Formula; Space group; Case; Theory; Surface energy [J m-2]
TiNbRu2(110) surface; #225; d_slab = 8.7 Å; GGA-PBEsol; 2.38
Zn5Se4Te; I-4m2; (100) surface, 8.1 Å film; GGA-PBEsol; 0.38